DFT results

layer of (100)-oriented o-HfO2 with an amorphous Al2O3 underlayer, O atom (bonded to 3 Al at 1.83 to 1.92 Å and 1 Hf at 2.38 Å; 0.8 Å into the amorphous Al2O3 from the interface) in a stack by PBEsol ΔSCF on HSE06 geometries (remark: atoms' shifts narrowly missed their lab check; one small model of the interface; the band offset between the layers probably has the wrong sign) → O 1s photoelectron peak shift in binding energy, zeroed at the mean line within the orthorhombic HfO2 film 0.82 eV, initial-state part of the O 1s shift (relative to the mean line inside the orthorhombic HfO2) 0.11 eV, final-state (screening) part of the O 1s shift (relative to the mean line inside the orthorhombic HfO2) 0.71 eV
HfZrO4 (Cmmm), Bi on Zr's site by DFT (r2SCAN) → bismuth Bader net charge at a total defect charge of +1 2.68 e, bismuth Bader net charge at a total defect charge of -1 2.03 e
first intermediate in the aqueous cleavage of the Si-N bond of Si(NH2)(OH)2-N(SiH3)2 (a cluster model of silicon nitride) by acid hydrolysis with H3O⁺, 3 further explicit waters, etchant at 1 mol/L, associative path; at this point: adduct by ωB97M-V/SMD//B3LYP-D4 → Wiberg bond order between the central Si and the leaving N 0.69, IAO charge on the central Si atom 1.82 e, IAO charge on the leaving N -1.35 e
tetragonal pentamolybdenum trisilicide (I4/mcm, #140), r2SCAN-optimized geometry by r2SCAN + Boltzmann transport with a constant mean free path (remark: this method missed its lab check; the bands' parts of the mean Hall coefficient nearly cancel, so unequal scattering could change even its sign) → low-field ordinary Hall constant at 295 K for a field applied along the a direction (positive if hole-like) -2.77 ×10⁻¹⁰ m³/C, initial slope dρ_H/dB of the ordinary Hall resistivity at 295 K for B ∥ c (negative if electron-like) 0.867 ×10⁻¹⁰ m³/C, direction-averaged ordinary low-field Hall coefficient R_H at 295 K (negative for electrons) -1.56 ×10⁻¹⁰ m³/C
cubic titanium carbide (Fm-3m, #225), silver diffusion by exchange with a vacancy, substituting for Ti, as a complex with a vacant Ti site by DFT (r2SCAN) (remark: this method missed its lab check; a lower path may be missing) → activation energy for diffusion with a frozen-in vacancy concentration 3.74 eV
adsorbate-free Al (111) facet, C atom (bonded to H and 2 C; one of 3 alike) of intact adsorbed pyridine, at a coverage of 0.91/nm² by r2SCAN ΔSCF on r2SCAN+rVV10 geometries (remark: its lab check passed, but had no case like this; a charge-transfer final state, so the main line may lie higher) → binding energy E_b of the carbon 1s level with respect to the Fermi energy after calibration to one experimental line 285.11 eV
gas-phase ion-pair formation e⁻ + Hf(OMe)4(PH3) → Hf(OMe)3(PH3)⁺ + OCH3⁻ + e⁻ by ωB97M-V//ωB97X-D3(BJ) (remark: not checked against measurements) → thermodynamic threshold energy at 0 K 8.02 eV
o-hafnium oxide (Pca21, #29), (V_O + H_i) complex, charge +1, at a 3-fold site of O, C1 symmetry, local vibrational mode: the 3rd highest of 3 by DFT (r2SCAN) (remark: the H fills the vacancy; may lie within the host's longitudinal optical band) → harmonic vibrational frequency 821 cm-1
unsupported (011) nanosheet comprising 8 cationic layers of orthorhombic Pca21-ZrO2, top and bottom surfaces each losing 3 O per 38 Å² cell and gaining 2 F per O lost, polar direction c by r2SCAN+rVV10 (remark: not checked against measurements) → mean cation Bader charge Q_B in cation layer 7 from the positively polarised surface 2.71 e, mean cation Bader charge Q_B in cation layer 8 from the positively polarised surface 2.76 e
the gas-phase dissociative electron attachment e⁻ + InF3(PMe3) → InF2(PMe3) + F⁻ by ωB97M-V//ωB97X-D3(BJ) (remark: not checked against measurements) → thermodynamic threshold energy at 0 K 1.51 eV
polar orthorhombic Hf0.5Zr0.5O2 (space group 29) with cation-site Be at 3.12% and compensating O vacancies on 1.56% of the O sublattice, (111) film, 0% epitaxial strain, one Zr16Hf15BeO63 SQS supercell by DFT (LDA) (remark: not checked against measurements) → average clamped static dielectric constant 22.6, static relative permittivity ε_r along the film normal at constant strain 23.1, tr(ε_∞)/3 5.23, clamped static relative permittivity along a (long axis) 19.6, κ along b (static, fixed strain) 24.5, static dielectric constant along the polar c axis at fixed strain 23.6
CuAu-ordered Ga0.5Al0.5As, Pb_Al center, atomically ordered alloy by DD-RSH-CAM → d_NN(Pb–As) at q = +1 2.65 Å, Pb off-site displacement, q = +1 0.02 Å, d_NN(Pb–As) at q = -1 2.79 Å, Pb off-site displacement, q = -1 0.53 Å
amorphous InGaZnO4 quenched at 270 K/ps, O atom (bonded to 2 In and 1 Ga; 3.50 Å from the defect) at interstitial H (charge -1; as a hydroxyl; nearest metals Zn at 2.5 Å, In at 2.7 Å, Ga at 2.9 Å, In at 3.0 Å and In at 3.0 Å) by HSE06 on r2SCAN geometries (remark: such values missed their lab check; a learned potential made the glass; it may ionize in a larger cell; metals trap two of the electrons, and in HSE06 such forms are almost never as stable as charge +1) → ¹⁷O QCC (C_Q) 2.73 MHz
amorphous Al2O3 with 7.2 OH per nm², MoCl5 adsorbed on a full inhibitor layer of HCOOH (bound by HCOOH + OH* → CHO2* + H2O; 4.5 per nm²), 1.11 nm² cell by rev-vdW-DF2//r2SCAN+rVV10 (remark: not checked against measurements; one patch of a glass that a learned potential made; the slab has a lower form) → adsorption energy of the intact molecule, negative when bound -1.20 eV
α-cristobalite SiO2(101) with 4.9 single silanols per nm², reaction Hf-O-H* + TiCl4 → Hf-O-TiCl3* + HCl (next cycle's ligand exchange; following O-H* + HfCl4 → O-HfCl3* + HCl and then O-HfCl3* + H2O → O-HfCl2(OH)* + HCl and then O-HfCl2(OH)* + H2O → O-HfCl(OH)2* + HCl and then O-HfCl(OH)2* + H2O → O-Hf(OH)3* + HCl; the grafted Hf is bonded to one O and one OH of the surface), 1.63 nm² cell by r2SCAN+rVV10 (remark: this method missed its lab check on barriers; a lower path may exist; other bonds change too) → reaction barrier referenced to the starting point of the path 1.12 eV, ΔE_TS with reactants at infinite separation as reference -0.37 eV, E_a,rev (from adsorbed products) 0.19 eV, overall reaction barrier, maximum energy rise from any state to a subsequent state, including product desorption 1.23 eV
the reaction CCHCH2CO* → CCHCHCO* + H* on Ru(0001) by harmonic transition-state theory on rev-vdW-DF2 (remark: this method missed its lab check on barriers) → 200 °C forward rate constant, log10(k/s⁻¹) 10.9, 300 °C forward rate constant, log10(k/s⁻¹) 11.2, 400 °C forward rate constant, log10(k/s⁻¹) 11.5, log10 of the site-normalized backward rate constant in s⁻¹ at unit coverages, 300 °C 6.5
reaction Ru(Me-amd)2(CO)2* → Ru(Me-amd)2(CO)* + CO* on Ru/Si-terminated CsCl-type RuSi(110), Me-amd: N,N'-dimethylacetamidinate by RPBE//rev-vdW-DF2 (remark: no saddle, as the path falls straight to the products; the reactant is unbound in this method, so this means little) → energy barrier of the proposed pathway from the adsorbed reactant 1.27 eV
aluminum nitride, Al_N center, charge -1, spin 1/2, about Cs symmetry, nucleus: N with 4 Al at 1.85 to 1.93 Å, 3.33 Å from the atom with the most spin, mean of 2 alike by hybrid DFT (HSE06) → smallest-magnitude principal value of the ¹⁴N hyperfine tensor 2.56 MHz, principal component of A(¹⁴N) with the second-largest magnitude 2.72 MHz, ¹⁴N hyperfine A-tensor eigenvalue with the largest absolute value 5.20 MHz, core-polarization correction to the ¹⁴N Fermi-contact hyperfine coupling -0.61 MHz
Si(110)–SiO2 interface, Si atom (bonded to 3 Si at 2.35 to 2.37 Å; 0.0 Å from the defect's centre; 0.6 Å into the Si from the interface) at a Si dangling bond (backed by three Si, a centre of the Pb family) (charge -1; 0.6 Å into the Si from the interface) in a stack by hybrid DFT (HSE06) (remark: one small model of the interface) → silicon partial atomic charge (IAO scheme, ground state) -0.35 e
bare Ge(100) slab with p(2×2) dimer buckling, N atom (in C9H24HfN3; bonded to 2 C and Hf, and to Ge of the surface; one of 2 alike) of the adsorbed product of the step Hf(NEtMe)4 → Hf(NEtMe)3* + NEtMe*, at a coverage of 0.78/nm² by HSE06 ΔSCF on r2SCAN+rVV10 geometries (remark: its lab check passed, but had no case like this; the product may have lower forms) → E_B(N 1s) (adsorbate-free surface E_vac = 0, calibrated to one experimental line) 403.68 eV
an isolated pair of neutral Tc and Rh atoms, lowest electronic state found, classical scattering by the repulsive part of the potential, by centre-of-mass energy by scalar-relativistic r2SCAN (remark: not checked against measurements) → transport cross-section σ_tr at E = 100 eV 4.45 Å², transport cross-section σ_tr at E = 300 eV 3.01 Å², transport cross-section σ_tr at E = 1000 eV 1.79 Å², transport cross-section σ_tr at E = 3000 eV 0.968 Å²
gaseous GaO2, name: gallium dioxide by ωB97M-V//ωB97X-D3(BJ) (remark: a ground state's spin is unsure) → E(cation, optimized) − E(cation, neutral geometry) -0.18 eV
the reaction Ir(EtCp)(cod)(g) + 15 (CH3)2NNH2(g) → Ir(s) + 15 CH3NCH2(g) + 15 HCN(g) + 51/2 H2(g), cod: 1,5-cyclooctadiene by rev-vdW-DF2 (remark: this method missed its lab check, putting depositions too far uphill) → electronic energy of reaction 28.49 eV, free energy change of the reaction at 200 °C, 1 bar of each gas -6.64 eV, free energy change of the reaction at 300 °C, 1 bar of each gas -12.41 eV, free energy change of the reaction at 400 °C, 1 bar of each gas -18.26 eV
three-coordinated Si bonded to one Ge, one O and one Si near the interface of HfO2/SiO2 on Si0.75Ge0.25(001) biaxially strained to Si, 0.6 Å into the Si0.75Ge0.25 from interface 1, the upper (001) face of Si0.75Ge0.25 against SiO2, total charge 0, reaction: Si-H + H2O → Si-OH + H2 by HSE06 + transition-state theory with a kT/h prefactor (remark: one path at one site in one model; the products have a lower arrangement; not checked against measurements) → decadic logarithm of the ZPVE-corrected rate constant of the reverse reaction in s⁻¹ at 125 °C -8.0, decadic logarithm of the ZPVE-corrected rate constant of the reverse reaction in s⁻¹ at 400 °C 0.8
Al/F co-substituted rutile TiO2 (1 Ti-site Al and 1 O-site F per 8 f.u.), lowest-energy configuration found, (110) film epitaxially strained to SnO2, space group P1, ideal rutile axes with a ≤ b, single domain at 0 K and constant strain by DFT (PBEsol) (remark: the same calculation in r2SCAN+rVV10 missed its lab check; the cell is polar, so this may be a frozen ferroelectric's response; undoped rutile TiO2 comes out much too soft) → effective dielectric constant perpendicular to the film plane over a ±1 MV/cm field range 39.2, P_ind normal to the film (E = 1 MV/cm, stiffer sense) 3.25 μC cm⁻², out-of-plane energy storage density at 1 MV/cm (stiffer polarity) 1.61 J/cm³
an extra Ga atom in organosilicate glass (SiCOH) with one methyl group to three Si, charge +1, mean over cells by DFT (r2SCAN) (remark: the glass is a bond-switching model) → Bader net charge q_B of Ga at the top of the migration barrier 0.86 e, total spin magnetic moment at the top of the migration barrier 0 μ_B, nearest-neighbor distance of Ga at the transition state of migration 2.44 Å, strain energy of the amorphous host at the migration saddle point 0.45 eV
S at the Σ3 (111)[1-10] symmetric tilt grain boundary of bcc Mo, solute concentration at the boundary of 1 atom/0.69 nm² by DFT (PBEsol) (remark: the same calculation in r2SCAN missed its lab check) → lowest segregation energy, referenced to a substitutional site in bulk Mo (negative values favour segregation) -2.00 eV
gas-phase reaction GeH3(NEt2) → GeH2 + HNEt2 by transition-state theory on CCSD(T)//PBE0-D3(BJ) (remark: not checked against measurements) → log10 of the first-order rate coefficient at the high-pressure limit, in s⁻¹, at 200 °C -10.3, log10 of the first-order rate coefficient at the high-pressure limit, in s⁻¹, at 300 °C -6.2, log10 of the first-order rate coefficient at the high-pressure limit, in s⁻¹, at 400 °C -3.2
interstitial O atom in the vicinity of the a-Al2O3/a-InGa3Zn2O8 interface, 6.4 Å into the amorphous InGa3Zn2O8 from interface 2, bonded to 1 O at charge +2, bonded to 1 Ga + 2 In + 1 Zn at charge -2 by DFT (r2SCAN) (remark: one site in one model; the glass itself may hold the carrier; the defect moves or rebonds away from this site; the same calculation in HSE06 missed its lab check) → +1/0 trap level above the valence band edge of amorphous InGa3Zn2O8 0.26 eV, 0/-2 trap level above the valence band edge of amorphous InGa3Zn2O8 0.61 eV
tetragonal (P42/nmc) Hf0.5Zr0.5O2 with Al on 6.25% of the cation sites and Ta on 6.25% of the cation sites, clamped to the polar phase's (001) plane at +2% biaxial strain, in its own lowest orientation, one quasi-random Hf14Zr14Al2Ta2O64 cell by r2SCAN+rVV10 (remark: the tetragonal cell is distorted, and is tetragonal only on average) → mass density ρ 7.910 g cm⁻³, effective phonon frequency of the polar modes 268 cm-1
the gas-phase silylation SiH3N(CH3)2 + SiH2Cl2 → CH3N(CH3)SiH2SiHCl2 + H2 by r2SCAN-D4//ωB97X-D3(BJ) (remark: not checked against measurements) → H(products) − H(reactants) at 298 K 3.0 kJ mol⁻¹
SiHMe3 adsorbed on β-Si3N4(0001) with 6.0 NH2 and 6.0 NH per nm², not dissociated, surface concentration 0.67E14 cm-2 by r2SCAN+rVV10 → slab deformation energy 0.00 eV, E_def(adsorbate) 0.01 eV, interaction energy of the deformed adsorbate and surface -0.43 eV, change in nonlocal dispersion energy on adsorption -0.27 eV